First-principles data

orthorhombic PdNiAuIn (Pmmm, No. 47) | r2SCAN | mean density of states in a window of roughly ±0.2 eV centred on EF: 0.256 states/eV per atom
tetragonal Ti2AuAg (I4/mmm, No. 139) | r2SCAN | mean density of states in a window of roughly ±0.2 eV centred on EF: 1.264 states/eV per atom | average vF: 3.846 10⁵ m/s | structural energy difference relative to the Pmma form: 126.0 meV per atom
hexagonal YRu2Hg3 (P6/mmm, No. 191) | PBEsol+SOC | mean density of states in a window of roughly ±0.2 eV centred on EF: 0.938 states/eV per atom | largest on-site spin moment: 0.787 Bohr magnetons | maximum absolute local orbital moment: 0.111 Bohr magnetons
IrSn4 (Ccce), -1% uniaxial strain along [001] | PBEsol (remark: doubtful) | mean density of states in a window of roughly ±0.2 eV centred on EF: 0.387 states/eV per atom | total energy per atom referenced to zero strain: 1.005 meV per atom
IrZrTe4 (P2/m) | HSE06 | mean density of states in a window of roughly ±0.2 eV centred on EF: 0.329 states/eV per atom
InTe2 (P-3m1) | LDA | mean density of states in a window of roughly ±0.2 eV centred on EF: 0.619 states/eV per atom | average vF: 7.324 10⁵ m/s
monoclinic Rb2N2F (C2/m, No. 12), with the lattice vectors of K2N2F | AM05 | mean density of states in a window of roughly ±0.2 eV centred on EF: 0.423 states/eV per atom
tetragonal TiCoAgAl (I-4m2, No. 119) | vdW-DF-cx | mean density of states in a window of roughly ±0.2 eV centred on EF: 0.922 states/eV per atom | average vF: 2.259 10⁵ m/s
HfTiZr4Si4 (P4/m) | WC | mean density of states in a window of roughly ±0.2 eV centred on EF: 0.900 states/eV per atom
AuSnBi (Cm) | OFR2 | mean density of states in a window of roughly ±0.2 eV centred on EF: 0.340 states/eV per atom | average vF: 7.331 10⁵ m/s
tetragonal Mg3PtAu2 (P4/mmm, No. 123) | OFR2 | mean density of states in a window of roughly ±0.2 eV centred on EF: 0.314 states/eV per atom
tetragonal WRu2Ni3Al4 (P4mm, No. 99), uniaxial [110] strain of +3%, laterally clamped | MS0 | mean density of states in a window of roughly ±0.2 eV centred on EF: 0.591 states/eV per atom
cubic IrAg (Pm-3m, No. 221) | r²SCAN+SOC | mean density of states in a window of roughly ±0.2 eV centred on EF: 1.624 states/eV per atom
tetragonal YLuSb (P4/nmm, No. 129), with the lattice vectors of YScSb | v2-sregTM | mean density of states in a window of roughly ±0.2 eV centred on EF: 0.703 states/eV per atom
monoclinic tantalum ditelluride (C2/m, No. 12), at 6 gigapascals | LDA | mean density of states in a window of roughly ±0.2 eV centred on EF: 0.361 states/eV per atom
orthorhombic CaMn2C2 (Fddd, No. 70), treated as non-magnetic | PBEsol | mean density of states in a window of roughly ±0.2 eV centred on EF: 1.103 states/eV per atom | total energy relative to the ferromagnetically initialized calculation: 37.04 meV per Mn atom